Calculated properties

With r²SCAN on HSE06 geometries, we obtain for the B_Al–Mg_Al complex in wurtzite aluminium nitride in P6_3mc, hexagonal (charge +1, spin 1, about Cs symmetry, nucleus: Al with 4 N at 1.87 to 1.92 Å, 1.92 Å from the atom with the most spin) a quadrupole coupling eQVzz/h of ²⁷Al of 5.22 MHz and a net spin on the atom (in its Voronoi cell) of -0.001 electrons.
Calculations on a Co_Al center in corundum (aluminium oxide) (charge -2, spin 1, about C3 symmetry, nucleus: Al with 6 O at 1.80 to 2.08 Å, 2.72 Å from the atom with the most spin, mean of 3 alike) with PBEsol on HSE06 geometries yield a quadrupole coupling eQVzz/h of ²⁷Al of -2.94 MHz and a net spin on the atom (in its Voronoi cell) of -0.002 electrons.